formula & symmetry & system & theory & remark & result \\
\hline
RuNi2Cu & P4/mmm & - & DFT (r2SCAN) & - & lattice parameter a 2.582 Å; cell parameter along the c axis 6.921 Å; density 10.15 g cm⁻³; average distance from each atom to its closest neighbor 2.504 Å; minimum interatomic distance 2.492 Å \\
Co3Cu & P4/mmm & - & DFT-PBEsol & - & density of states N(E) averaged over approximately EF ± 0.2 eV 1.081 states/eV per atom; average Fermi velocity 2.882 10⁵ m/s; spin polarisation of the electronic states near the Fermi level -71.41 %; G_Hill 92.83 GPa; Young's modulus (Voigt–Reuss–Hill average) 243.4 GPa; single-crystal elastic constant C11 360.5 GPa \\
Fe3Si & Fm-3m & Cd substituting for Fe (next to 8 Fe), 1 in 24 & DFT-PBEsol & - & density of states N(E) averaged over approximately EF ± 0.4 eV 1.013 states/eV per atom; spin polarisation of the electronic states near the Fermi level 14.21 %; largest single-site spin moment (m_max) 2.506 Bohr magnetons \\
D022 NbPd3 & I4/mmm & substitutional Cd on the Nb site (Cd(Nb)), site fraction 1/9 & DFT (r2SCAN) & - & density of states N(E) averaged over approximately EF ± 0.4 eV 0.476 states/eV per atom \\
EuRh2Ge2 & I4/mmm & - & DFT-PBEsol & - & net spin moment 1.38 μ_B/atom \\
BaCdS2(001) slab & Pnma & thickness t = 13.8 Å & hybrid DFT (HSE06) & - & E_vac − E_VBM 6.46 eV \\
Sr2CaI6 & - & neutral Sr-site vacancy (V(Sr)) in a sheet, 45 atoms/cell & hybrid DFT (HSE06) & - & calculated largest energy gap near the Fermi level 3.982 eV; calculated energy of the lowest unoccupied state relative to the highest occupied state 0.688 eV; total spin moment per cell 2 Bohr magnetons; largest single-site spin moment (m_max) 0.468 Bohr magnetons \\
TiVN(001) slab & P21/c & thickness t = 8.6 Å & DFT (r2SCAN) & - & work function Φ 3.23 eV \\
Ti4AuAsN2 & P-6m2 & - & SevenNet-l3i5 (machine-learned potential) & - & G_Hill 56.40 GPa; Young's modulus (Voigt–Reuss–Hill average) 149.3 GPa; single-crystal elastic constant C11 221.9 GPa; single-crystal elastic constant C12 87.62 GPa; single-crystal elastic constant C13 112.5 GPa; single-crystal elastic constant C33 202.6 GPa \\
La2Pd6P & R-3m & - & OFR2 & doubtful: it includes the strain energy of another functional's geometry & enthalpy of formation -0.85 eV/atom \\
LaCrCl6 & Fm-3m & - & DFT-PBEsol & - & bulk modulus 42 GPa \\
AuAg12Sn3 & Amm2 & neutral Sn-on-Ag antisite (site 1 of 7), 32-atom cell & DFT (r2SCAN) & - & density of states N(E) averaged over approximately EF ± 0.4 eV 0.263 states/eV per atom \\
Ti2CAs & P63/mmc & - & PET-MAD-S 1.6 (machine-learned potential) & - & bulk modulus 158 GPa \\
Au4Si(001) slab & C2221 & thickness t = 11.7 Å & DFT (r2SCAN) & - & average distance from each atom to its closest neighbor 2.470 Å; distance between the top and bottom atomic planes of the slab 9.230 Å; minimum interatomic distance 2.424 Å \\
NiCo2Ge2 & P-6m2 & substitutional Au on the Ni site (Au(Ni)), site fraction 1/6 & PET-OMat-S (machine-learned potential) & not the ground state & substitution energy 2.08 eV \\
MgCdTe2 & Pmc21 & - & hybrid DFT (HSE06) & - & calculated VBM–CBM gap 2.36 eV \\
Ta2NbMoB4 & Amm2 & neutral B vacancy (site 1 of 3), 24-atom cell, from the pure elements & PET-OMAD-S (machine-learned potential) & - & formation energy 2.39 eV \\
LaRhGe(11-20) slab & P63/mmc & thickness t = 8.5 Å & HSEsol & - & density of states N(E) averaged over approximately EF ± 0.2 eV 0.406 states/eV per atom \\
CoAuCu4Sn6(100) slab & C2/m & thickness t = 6.2 Å & HSE12 & - & density of states N(E) averaged over approximately EF ± 0.2 eV 0.334 states/eV per atom \\
Mn2CoZn & - & (110)-cut slab, thickness ≈ 8 Å, Hg substituted for the outermost Zn & hybrid DFT (HSE06) & doubtful & work function Φ 4.32 eV \\
Ag7Al & P4/mmm & substitutional Ge on the Al site (Ge(Al)), site fraction 1/4 & HISS & - & density of states N(E) averaged over approximately EF ± 0.4 eV 0.236 states/eV per atom \\
AtBr3 & Cmc21 & - & HSE06+D3(BJ) & doubtful: it relaxed to a cell whose proportions differ from the given one's by over 8% & calculated VBM–CBM gap 2.06 eV \\
Ta4Co3IrGe4 & Pm & - & PET-OMat-S (machine-learned potential) & - & mean atomic volume 14.6 Å³/atom \\
Ni2AuIn2(100) slab & P4/mbm & thickness t = 6.9 Å & DFT-PBEsol & - & density of states N(E) averaged over approximately EF ± 0.2 eV 0.659 states/eV per atom \\